{"compound": "La12In3Al", "space_group": "P4/mmm", "method": "DFT (r2SCAN)", "N_5d(E_F) of La in states/(eV·La atom)": 1.30, "N_4f(E_F) of La in states/(eV·La atom)": 0.14, "N_5s(E_F) of In in states/(eV·In atom)": 0.009, "N_5p(E_F) of In in states/(eV·In atom)": 0.66, "N_3p(E_F) of Al in states/(eV·Al atom)": 0.70}
{"compound": "NH2TeF5", "space_group": "P21", "method": "r²SCAN+rVV10", "E_above_hull [meV atom⁻¹]": 207, "cohesive energy [eV per atom]": 3.36, "ρ_calc [g/cm^3]": 3.76, "heat of formation with spin-orbit effects included [eV per atom]": -1.529}
{"compound": "YZrAg", "space_group": "Cmcm", "method": "DFT (r2SCAN)", "electric field gradient V_zz at Ag [×10²¹ V/m²]": 1.88, "η of the EFG at Ag": 0.65}
{"compound": "CuAlOTe", "space_group": "P4/nmm", "method": "DFT (r2SCAN)", "electric field gradient V_zz at Te [×10²¹ V/m²]": 9.09, "η of the EFG at Te": 0.00}
{"compound": "HoAgZrS4", "space_group": "Imma", "method": "DFT (r2SCAN)", "remark": "4f levels left out", "calculated band-gap energy [eV]": 0.88}
{"compound": "Ca2LaSc", "space_group": "P4mm", "method": "DFT (r2SCAN)", "average volume per atom [Å³ per atom]": 36.8}
{"compound": "C12H20O2", "space_group": "P21", "method": "hybrid DFT (HSE06)", "calculated lowest direct bandgap [eV]": 5.79, "calculated fundamental gap including spin–orbit effects [eV]": 5.78}
{"compound": "TiPd12In3", "space_group": "P4/mmm", "method": "DFT (r2SCAN)", "unscreened free-electron (Drude) plasma energy [eV]": 3.58, "lowest principal unscreened plasma frequency [eV]": 2.25, "plasmonic quality factor −ε_1/ε_2 at 633 nm": 0.39, "total solar absorptance of an opaque surface [%]": 36, "VLT (10 nm film) [%]": 18, "hyperbolic spectral bandwidth Δ(ħω) [eV]": 0.00}
{"compound": "Mg3Pd2Ga4", "space_group": "C2/m", "method": "DFT (r2SCAN)", "distance between the nearest palladium and gallium atoms [Å]": 2.51, "distance between the nearest magnesium and gallium atoms [Å]": 2.80}
{"compound": "C15 TiCr2", "method": "DFT (r2SCAN)", "density of states at the Fermi level [per eV per atom]": 0.46}
{"compound": "Sc4AgIn", "space_group": "C2/m", "method": "DFT (r2SCAN)", "local magnetic moment on Ag [Bohr magnetons]": 0.04}
{"compound": "Ag2AsCl5", "space_group": "P1", "method": "hybrid DFT (HSE06)", "calculated band-gap energy [eV]": 3.02}